We ran MN12-SX on Al2SeSCl2 (space group Pm) ([010] axis strained by +2.4%, remaining dimensions unchanged) and found that its effective mass of electrons is 0.40 m₀.

When C2H6Se6 (space group P2_1/c) is calculated with r2SCAN+D3(BJ)+SOC, the effective mass of electrons is 1.43 m₀.

When wollastonite-type CaGeO3 (+1.6% (001) biaxial strain) is calculated with PBEsol, the effective mass of electrons is 0.44 m₀.

When NiNa2O2 (space group Immm) (-0.5% (100) biaxial strain) is calculated with PBEsol, the effective mass of electrons is 1.16 m₀.

We ran r2SCAN+D3(BJ) on C6H6Se4 (space group P2_1) and found that its effective mass of electrons is 2.19 m₀.

When NOIF4 (space group I4cm) (at 1 GPa) is calculated with PBEsol+D3(BJ), the effective mass of electrons is 2.03 m₀.

We ran PBEsol+D3(BJ) on Al2In2STe3 (space group P3m1) (+1% (0001) biaxial strain) and found that its effective mass of electrons is 0.16 m₀.

We ran PBEsol on Ga6InP3As4 (space group R3m) (+3% (0001) biaxial strain) and found that its effective mass of electrons is 0.05 m₀.

When beta-O (space group R-3m) (-2% biaxial strain in the (0001) plane) is calculated with HSE06+D3, the effective mass of electrons is 2.53 m₀.

We ran PBEsol on NiInF3 (space group Pm-3m) and found that its effective mass of electrons is 1.14 m₀.

We ran PBEsol on Zn4CdS2Se3 (space group Imm2) (-3% equibiaxial strain in (100), other strain components zero) and found that its effective mass of electrons is 0.12 m₀.

When HgMgS2 (space group P3m1) is calculated with rSCAN, the effective mass of electrons is 0.16 m₀.

We ran SOGGA11 on GaBr2 (space group C2/m) (at 3 GPa) and found that its effective mass of electrons is 0.40 m₀.

When double perovskite TaLa2LiO6 (at 6 GPa) is calculated with HSE06, the effective mass of electrons is 1.00 m₀.

When CaS2C2O6Br6 (space group R-3) is calculated with PBEsol+D3(BJ), the effective mass of electrons is 1.12 m₀.

We ran PBEsol on SnScBaF (space group P4/nmm) (remark: doubtful: two programs disagree under PBEsol) and found that its effective mass of electrons is 2.43 m₀.